DFT results

When BaGa$_{2}$Se$_{4}$ [Cccm] is calculated with r2SCAN+rVV10, the volume is 28.6 Å³/atom.

We ran r2SCAN on Ba$_{4}$Zr$_{3}$O$_{10}$ [I4/mmm] and found that its volume is 15.7 Å³/atom.